{"formula": "clean (001) surface of monoclinic HfO2", "case": "ordered monolayer of the phosphonic acid C11H25O4P (R-PO(OH)2 → RPO3H* + H*, R = 11-hydroxyundecyl, H* on a surface anion), 3.79 molecules/nm², 1 per cell", "xc": "r2SCAN+rVV10 on rev-vdW-DF2 geometries", "remark": "this kind of calculation missed its lab check; such changes were mostly too negative; includes a rearrangement of the surface", "coating-induced work function change Δφ from the vacuum level shift under flat-band conditions [eV]": -1.52}
{"formula": "(111) face of bare copper", "case": "ordered monolayer of the phosphonic acid C11H23O3P (R-PO(OH)2 → RPO3H* + ½ H2, R = undec-10-enyl), 3.64 molecules/nm², 1 per cell", "xc": "rev-vdW-DF2", "remark": "this kind of calculation missed its lab check; such changes were mostly too negative", "work function change upon coating [eV]": -0.72}